First-principles data

Q: What does r2SCAN+U+rVV10 give for Cl<sub>12</sub>Mn<sub>5</sub>Pb (space group C2/m)?
A: The hole effective mass along the b axis is 4.8 m_e and the hole eff. mass (a direction) is 4.8 m_e.

Q: What does r2SCAN+rVV10 give for C15H12N4S (space group P-1)?
A: The hole effective mass at 5 degrees from the crystallographic c direction is 7.7 m_e and the m<sub>h</sub>* (5° from a) is 15 m_e.

Task: estimate the r2SCAN+rVV10 result for C<sub>3</sub>H<sub>3</sub>O<sub>3</sub>F<sub>4</sub> (space group C2/c).
Answer: hole effective mass at 29° from the c* axis 2.0 m_e, hole mass along an axis tilted 8° from [10−1] 24 m_e and hole effective mass along the b axis 41 m_e

Q: What does r2SCAN+rVV10 give for Cs<sub>2</sub>I<sub>5</sub>STa (space group I4mm)?
A: The m<sub>h</sub> (∥ ab) is 1.8 m_e and the hole effective mass along the c axis is 0.72 m_e.

Task: estimate the r2SCAN+U result for MgMn<sub>3</sub>O<sub>12</sub>Y<sub>4</sub> (space group P-1).
Answer: hole mass along an axis tilted 4° from [110] 0.61 m_e, hole effective mass at 6° from the c* axis 1.1 m_e and hole mass along an axis tilted 8° from [1−10] 3.1 m_e

Q: What does r2SCAN+rVV10 give for Sn2SiS4 (space group P21/c)?
A: The hole effective mass at 27 degrees from the crystallographic c direction is 1.1 m_e, the effective hole mass along a direction tilted 27° from the normal to the b–c plane is 1.6 m_e and the hole effective mass along the b axis is 2.5 m_e.

Q: What does r2SCAN give for O<sub>3</sub>RaSr<sub>2</sub> (space group P-3m1)?
A: The m<sub>h</sub> (∥ ab) is 3.1 m_e and the hole effective mass along the c axis is 2.9 m_e.

Q: What does r2SCAN+rVV10 give for TlCu(CO<sub>3</sub>)(OH) (space group P6<sub>3</sub>/m)?
A: The m<sub>h</sub> (∥ ab) is 9.9 m_e and the hole effective mass along the c axis is 1.9 m_e.

Task: estimate the r2SCAN result for Rb<sub>2</sub>Cu(H<sub>2</sub>P<sub>2</sub>O<sub>7</sub>)<sub>2</sub>·2H<sub>2</sub>O (space group P-1).
Answer: hole mass along an axis tilted 9° from [011] 30 m_e and hole mass along an axis tilted 12° from [01−1] 39 m_e

Q: What does r2SCAN give for Mg<sub>4</sub>O<sub>12</sub>Sb<sub>2</sub>Zn<sub>3</sub> (space group C2/c)?
A: The m<sub>h</sub>* (5° from a) is 2.9 m_e, the hole effective mass along the b axis is 3.1 m_e and the hole effective mass at 5° from the c* axis is 27 m_e.

Q: What does r2SCAN+rVV10 give for CdCeK<sub>2</sub>S<sub>4</sub> (space group P2/m)?
A: The hole effective mass along the b axis is 0.65 m_e, the effective hole mass along a direction tilted 6° from the normal to the b–c plane is 2.5 m_e and the hole effective mass at 6 degrees from the crystallographic c direction is 7.7 m_e.

Task: estimate the r2SCAN+rVV10 result for LiSnTe<sub>2</sub>Tl (space group C2/m).
Answer: m<sub>h</sub>* (15° from a) 0.36 m_e, hole effective mass along the b axis 0.40 m_e and hole effective mass at 15° from the c* axis 0.69 m_e

Task: estimate the r2SCAN+U result for BaCoO<sub>8</sub>P<sub>2</sub> (space group R-3).
Answer: m<sub>h</sub> (∥ ab) 5.4 m_e and hole effective mass along the c axis 18 m_e

Task: estimate the r2SCAN result for BrF<sub>2</sub>LiPb (space group Cmcm).
Answer: hole eff. mass (a direction) 1.3 m_e, hole effective mass along the c axis 2.1 m_e and hole effective mass along the b axis 6.5 m_e

Task: estimate the r2SCAN result for Ag<sub>2</sub>CsF<sub>7</sub> (space group C2/c).
Answer: hole effective mass along the b axis 6.1 m_e, hole effective mass at 5 degrees from the crystallographic c direction 7.3 m_e and effective hole mass along a direction tilted 5° from the normal to the b–c plane 10 m_e

Q: What does r2SCAN give for Ba2Ag8S7 (space group Pmn21)?
A: The hole effective mass along the c axis is 0.51 m_e, the hole effective mass along the b axis is 1.2 m_e and the hole eff. mass (a direction) is 9.1 m_e.